{"compound": "Li8CdGa2", "space_group": "R-3m", "method": "r2SCAN meta-GGA", "unscreened Drude plasma frequency ħω_p [eV]": 5.71, "energy of the lowest-lying plasmon [eV]": 2.74, "width of the transparency window above the plasmon [eV]": 0.00, "quasi-static Q_LSPR (−ε_1/ε_2) at 633 nm": 3.2, "total solar absorptance of an opaque surface [%]": 23, "luminous transmittance of a 10 nm thick film [%]": 65}
{"compound": "Mg₂FeO₄", "space_group": "Fd3̄m", "method": "r²SCAN+U", "unscreened Drude plasma frequency ħω_p [eV]": 1.84, "energy of the lowest-lying plasmon [eV]": 1.94, "width of the transparency window above the plasmon [eV]": 1.88, "total solar absorptance of an opaque surface [%]": 60, "luminous transmittance of a 10 nm thick film [%]": 98, "average interband ε₂ between 800 and 2500 nm": 7.3}
{"compound": "ZrSnTe", "space_group": "I4/mmm", "method": "r2SCAN meta-GGA", "unscreened Drude plasma frequency ħω_p [eV]": 3.70, "lowest principal unscreened plasma frequency [eV]": 1.59, "energy of the lowest-lying plasmon [eV]": 16.50, "total solar absorptance of an opaque surface [%]": 48, "luminous transmittance of a 10 nm thick film [%]": 25, "energy width ΔE of the hyperbolic window [eV]": 0.48}
{"compound": "CaLaCuGe", "space_group": "F4̄3m", "method": "r2SCAN meta-GGA", "unscreened Drude plasma frequency ħω_p [eV]": 2.72, "energy of the lowest-lying plasmon [eV]": 8.95, "total solar absorptance of an opaque surface [%]": 46, "luminous transmittance of a 10 nm thick film [%]": 22, "average interband ε₂ between 800 and 2500 nm": 22}
{"compound": "YZr2Ga", "space_group": "Cmcm", "method": "r2SCAN meta-GGA", "unscreened Drude plasma frequency ħω_p [eV]": 2.97, "lowest principal unscreened plasma frequency [eV]": 2.23, "energy of the lowest-lying plasmon [eV]": 14.09, "quasi-static Q_LSPR (−ε_1/ε_2) at 633 nm": 0.36, "total solar absorptance of an opaque surface [%]": 40, "luminous transmittance of a 10 nm thick film [%]": 33}
{"compound": "NiRh₅S₈", "space_group": "F4̄3m", "method": "r2SCAN meta-GGA", "unscreened Drude plasma frequency ħω_p [eV]": 2.68, "energy of the lowest-lying plasmon [eV]": 5.35, "total solar absorptance of an opaque surface [%]": 52, "luminous transmittance of a 10 nm thick film [%]": 26, "average interband ε₂ between 800 and 2500 nm": 17}
{"compound": "YSc₂Mg", "space_group": "P4/mmm", "method": "r2SCAN meta-GGA", "unscreened Drude plasma frequency ħω_p [eV]": 2.46, "lowest principal unscreened plasma frequency [eV]": 1.41, "energy of the lowest-lying plasmon [eV]": 12.14, "quasi-static Q_LSPR (−ε_1/ε_2) at 633 nm": 0.20, "total solar absorptance of an opaque surface [%]": 43, "luminous transmittance of a 10 nm thick film [%]": 29}
{"compound": "Y₃Mg₃Ni₂", "space_group": "C2/m", "method": "r2SCAN meta-GGA", "unscreened Drude plasma frequency ħω_p [eV]": 3.05, "lowest principal unscreened plasma frequency [eV]": 2.66, "energy of the lowest-lying plasmon [eV]": 11.89, "quasi-static Q_LSPR (−ε_1/ε_2) at 633 nm": 0.17, "total solar absorptance of an opaque surface [%]": 40, "luminous transmittance of a 10 nm thick film [%]": 28}
{"compound": "Mg4ZnIn4", "space_group": "I4/mmm", "method": "r2SCAN meta-GGA", "unscreened Drude plasma frequency ħω_p [eV]": 7.70, "lowest principal unscreened plasma frequency [eV]": 7.50, "energy of the lowest-lying plasmon [eV]": 11.40, "quasi-static Q_LSPR (−ε_1/ε_2) at 633 nm": 1.8, "total solar absorptance of an opaque surface [%]": 13, "luminous transmittance of a 10 nm thick film [%]": 14}
{"compound": "Sc₃Cu₄Sn₂", "space_group": "P6̄2m", "method": "r2SCAN meta-GGA", "unscreened Drude plasma frequency ħω_p [eV]": 3.85, "lowest principal unscreened plasma frequency [eV]": 3.48, "energy of the lowest-lying plasmon [eV]": 14.18, "quasi-static Q_LSPR (−ε_1/ε_2) at 633 nm": 0.00, "total solar absorptance of an opaque surface [%]": 47, "luminous transmittance of a 10 nm thick film [%]": 26}
{"compound": "Ca2CuGa7", "space_group": "P-4m2", "method": "r2SCAN meta-GGA", "unscreened Drude plasma frequency ħω_p [eV]": 5.01, "lowest principal unscreened plasma frequency [eV]": 2.32, "energy of the lowest-lying plasmon [eV]": 13.50, "total solar absorptance of an opaque surface [%]": 39, "luminous transmittance of a 10 nm thick film [%]": 15, "energy width ΔE of the hyperbolic window [eV]": 0.13}
{"compound": "Sr₂Cu₃", "space_group": "Cmcm", "method": "r2SCAN meta-GGA", "unscreened Drude plasma frequency ħω_p [eV]": 4.21, "lowest principal unscreened plasma frequency [eV]": 3.71, "energy of the lowest-lying plasmon [eV]": 6.80, "quasi-static Q_LSPR (−ε_1/ε_2) at 633 nm": 0.51, "total solar absorptance of an opaque surface [%]": 38, "luminous transmittance of a 10 nm thick film [%]": 40}
{"compound": "Y₂Ru₂Ga₂C", "space_group": "C2/m", "method": "r2SCAN meta-GGA", "unscreened Drude plasma frequency ħω_p [eV]": 3.37, "lowest principal unscreened plasma frequency [eV]": 2.15, "energy of the lowest-lying plasmon [eV]": 15.59, "total solar absorptance of an opaque surface [%]": 49, "luminous transmittance of a 10 nm thick film [%]": 25, "energy width ΔE of the hyperbolic window [eV]": 0.00}
{"compound": "Ca₄Ag₃", "space_group": "R3̄m", "method": "r2SCAN meta-GGA", "unscreened Drude plasma frequency ħω_p [eV]": 3.79, "lowest principal unscreened plasma frequency [eV]": 3.63, "energy of the lowest-lying plasmon [eV]": 7.33, "quasi-static Q_LSPR (−ε_1/ε_2) at 633 nm": 1.8, "total solar absorptance of an opaque surface [%]": 28, "luminous transmittance of a 10 nm thick film [%]": 56}
{"compound": "La₃InSn₆", "space_group": "Cmmm", "method": "r2SCAN meta-GGA", "unscreened Drude plasma frequency ħω_p [eV]": 3.93, "lowest principal unscreened plasma frequency [eV]": 2.99, "energy of the lowest-lying plasmon [eV]": 12.98, "quasi-static Q_LSPR (−ε_1/ε_2) at 633 nm": 0.25, "total solar absorptance of an opaque surface [%]": 35, "luminous transmittance of a 10 nm thick film [%]": 23}
{"compound": "Th₂OsAg", "space_group": "P2₁/m", "method": "r2SCAN meta-GGA", "unscreened Drude plasma frequency ħω_p [eV]": 3.99, "lowest principal unscreened plasma frequency [eV]": 3.69, "energy of the lowest-lying plasmon [eV]": 13.52, "total solar absorptance of an opaque surface [%]": 41, "luminous transmittance of a 10 nm thick film [%]": 22, "energy width ΔE of the hyperbolic window [eV]": 0.00}
{"compound": "NiAlSn", "space_group": "F4̄3m", "method": "r2SCAN meta-GGA", "unscreened Drude plasma frequency ħω_p [eV]": 7.20, "energy of the lowest-lying plasmon [eV]": 15.53, "total solar absorptance of an opaque surface [%]": 37, "luminous transmittance of a 10 nm thick film [%]": 35, "average interband ε₂ between 800 and 2500 nm": 4.9}
{"compound": "Sc₂Hf₂Rh₃", "space_group": "R3̄m", "method": "r2SCAN meta-GGA", "unscreened Drude plasma frequency ħω_p [eV]": 4.05, "lowest principal unscreened plasma frequency [eV]": 3.24, "energy of the lowest-lying plasmon [eV]": 12.11, "total solar absorptance of an opaque surface [%]": 49, "luminous transmittance of a 10 nm thick film [%]": 29, "energy width ΔE of the hyperbolic window [eV]": 0.00}
{"compound": "FeIr", "space_group": "Pm3̄m", "method": "r2SCAN meta-GGA", "unscreened Drude plasma frequency ħω_p [eV]": 2.12, "energy of the lowest-lying plasmon [eV]": 19.81, "total solar absorptance of an opaque surface [%]": 36, "luminous transmittance of a 10 nm thick film [%]": 7, "average interband ε₂ between 800 and 2500 nm": 41}
{"compound": "Sc₄Pb₂N", "space_group": "I4/mmm", "method": "r2SCAN meta-GGA", "unscreened Drude plasma frequency ħω_p [eV]": 2.04, "lowest principal unscreened plasma frequency [eV]": 1.89, "energy of the lowest-lying plasmon [eV]": 14.55, "total solar absorptance of an opaque surface [%]": 53, "luminous transmittance of a 10 nm thick film [%]": 28, "energy width ΔE of the hyperbolic window [eV]": 0.00}
{"compound": "TiPd6Sn", "space_group": "P4/mmm", "method": "r2SCAN meta-GGA", "unscreened Drude plasma frequency ħω_p [eV]": 2.92, "lowest principal unscreened plasma frequency [eV]": 2.85, "total solar absorptance of an opaque surface [%]": 36, "luminous transmittance of a 10 nm thick film [%]": 11, "energy width ΔE of the hyperbolic window [eV]": 0.00, "average interband ε₂ between 800 and 2500 nm": 44}
{"compound": "Hf₆MoIn₅", "space_group": "Cmmm", "method": "r2SCAN meta-GGA", "unscreened Drude plasma frequency ħω_p [eV]": 2.74, "lowest principal unscreened plasma frequency [eV]": 2.69, "energy of the lowest-lying plasmon [eV]": 14.23, "total solar absorptance of an opaque surface [%]": 45, "luminous transmittance of a 10 nm thick film [%]": 21, "energy width ΔE of the hyperbolic window [eV]": 0.00}
{"compound": "CaLaCu₃", "space_group": "Cmcm", "method": "r2SCAN meta-GGA", "unscreened Drude plasma frequency ħω_p [eV]": 3.98, "lowest principal unscreened plasma frequency [eV]": 3.52, "energy of the lowest-lying plasmon [eV]": 11.16, "quasi-static Q_LSPR (−ε_1/ε_2) at 633 nm": 1.2, "total solar absorptance of an opaque surface [%]": 32, "luminous transmittance of a 10 nm thick film [%]": 46}
{"compound": "YCoBN", "space_group": "P4/nmm", "method": "r2SCAN meta-GGA", "unscreened Drude plasma frequency ħω_p [eV]": 2.51, "lowest principal unscreened plasma frequency [eV]": 2.34, "energy of the lowest-lying plasmon [eV]": 13.91, "total solar absorptance of an opaque surface [%]": 53, "luminous transmittance of a 10 nm thick film [%]": 37, "energy width ΔE of the hyperbolic window [eV]": 0.00}